DFT results

Crystal  Space group  Case  Functional  Remark  Result
TaSn  P63mc, No. 186  -  GGA-PBE  -  density of states within about 0.2 eV of the Fermi level 0.957 states/eV per atom
BPO4  P21, No. 4  at 15 GPa  HSE06@PBE  -  theoretical band gap 9.5 eV
BaSrMn2O6  P-6m2  +1.2% uniaxial strain along [1-100]  GGA-PBE  not the ground state  net moment 0.6 μB per atom
MgCdTe2  P3m1  -  GGA-PBE  -  volume 35 Å³ per atom